Simulation summary

Bi2O6Sr (P-31m) was studied in DFT (PBEsol), where its ΔEf equals -1.46 eV atom⁻¹.

Within PET-MAD-S 1.6 (machine-learned potential), Al3As2P (I-4m2) is found to have a min. optical phonon freq. at Γ (imag. as negative) of 97.35 cm-1.

Within DFT (PBEsol), HfMoS8Sn2 (C2/m) ((010)-plane biaxial strain: -0.75%) is found to have a DOS within ~0.4 eV of EF of 0.449 states/eV per atom, a strain energy of 0.641 meV/atom and an avg. in-plane stress (+ = tension) of -0.600 GPa.

Ca3GaO (Pm-3m) was studied in r2SCAN meta-GGA, where its DOS within ~0.4 eV of EF equals 0.529 states/eV per atom and its highest zone-center phonon frequency of the computed cell equals 350.6 cm-1.

Within PET-OMat-S (machine-learned potential), Au4Hf (I4/m) (-0.5% uniaxial deformation along [001]) (remark: without LO-TO splitting) is found to have a highest Γ-point phonon frequency of 130 cm-1.

BeHg3S2Te2 (R3m) was studied in PET-OMat-S (machine-learned potential) (remark: without LO-TO splitting), where its highest Γ-point phonon frequency equals 564 cm-1.

ordered Mg0.2Zn0.8S (I-4) was studied in r2SCAN+D3(BJ)-ATM, where its average volume per atom equals 19.9 Å3/atom.

Within DFT (PBEsol), ordered Ba0.5Sr0.5CuAs (P-3m1) (keeping the BaSrPt2As2 lattice) (remark: doubtful) is found to have a 300 K lattice-scattering resistivity in the basal plane of 61.60 μΩ-cm, a c-axis electron-phonon resistivity at 300 K of 418.8 μΩ-cm, a λep of 0.201 and an electron mean free path at 300 K of 8.355 nm.